Computed values

Ba2SrTeO6 (R-3), N on O's site / HSE06 / transition level above valence band (+2/0): 1.53 eV / transition level below conduction band (+2/0): 3.75 eV / transition level above valence band (0/-1): 2.40 eV / transition level below conduction band (0/-1): 2.88 eV
β-trisilicon tetranitride (P63/m, hexagonal), Bi atom occupying a Si lattice site / HSE06 / transition level above valence band (+1/-1): 1.95 eV / transition level below conduction band (+1/-1): 3.82 eV / transition level above valence band (-1/-2): 4.84 eV / transition level below conduction band (-1/-2): 0.93 eV / transition level above valence band (-2/-3): 5.12 eV / transition level below conduction band (-2/-3): 0.65 eV
In3GaN4 (indium gallium nitride) (Cm, monoclinic), N on the In site, 2a (0, 0, 0) / HSE06 (remark: further charges may be stable) / transition level above valence band (+2/+1): 1.00 eV / transition level below conduction band (+2/+1): 0.02 eV
MgSi2B12 (Pnma, orthorhombic), missing B atom, crystallographic site 4c, frac. coords. [0.35, 0.25, 0.35] / r²SCAN with HSE06 band edges / transition level above valence band (+1/0): 0.91 eV / transition level below conduction band (+1/0): 1.73 eV / transition level above valence band (0/-1): 1.57 eV / transition level below conduction band (0/-1): 1.07 eV / transition level above valence band (-1/-2): 2.12 eV / transition level below conduction band (-1/-2): 0.52 eV
zircon-type hafnium(IV) silicate, B atom occupying a Si lattice site next to a missing O atom / HSE06 (remark: B_Si–v_O(-4) has rearranged away from the named sites; some electrons of B_Si–v_O(-4) may be the host's own; B_Si–v_O(-4) may not be converged) / transition level above valence band (-1/-4): 6.70 eV / transition level below conduction band (-1/-4): 0.54 eV
monoclinic zirconium(IV) oxide (P21/c, monoclinic), F atom occupying an O lattice site next to a La atom occupying a Zr lattice site / PBE0 / transition level above valence band (+1/0): 0.91 eV
LiBeN (lithium beryllium nitride) (P21/c, monoclinic), H interstitial / DD-RSH-CAM / transition level above valence band (+1/-1): 3.07 eV / transition level below conduction band (+1/-1): 1.89 eV
Na14Mg2Te9 (P-3), N on Te's site, site 6g at 0.05 0.69 0.66 / r²SCAN+rVV10 with HSE06 band edges / transition level above valence band (+2/+1): 0.55 eV / transition level below conduction band (+2/+1): 2.48 eV / transition level above valence band (+1/0): 0.72 eV / transition level below conduction band (+1/0): 2.30 eV / transition level above valence band (0/-1): 1.57 eV / transition level below conduction band (0/-1): 1.46 eV
RhGeTe3 (R-3), As on Te's site / r²SCAN+rVV10 with HSE06 band edges / transition level above valence band (0/-1): 0.10 eV / transition level below conduction band (0/-1): 0.50 eV
Ba2ZnBi2 intermetallic (Ibam, orthorhombic), La atom occupying a Ba lattice site / DD-RSH-CAM / transition level above valence band (+1/0): 0.56 eV / transition level below conduction band (+1/0): 0.02 eV
Al2CS (P-4m2), C vacancy / r²SCAN with HSE06 band edges (remark: further charges may be stable) / transition level above valence band (+4/+2): 0.16 eV / transition level below conduction band (+4/+2): 1.02 eV
ZnGa2GeN4 (I-42m), Ge on Ga's site / r²SCAN with HSE06 band edges / transition level above valence band (+1/0): 2.96 eV / transition level below conduction band (+1/0): 0.03 eV